First-principles data

1. H2AlCoO4 (Cm): LDA (remark: doubtful: it includes the strain energy of another functional's geometry) formation energy referenced to the Cmc21 phases of HCoO2 and HAlO2 6.539 meV per atom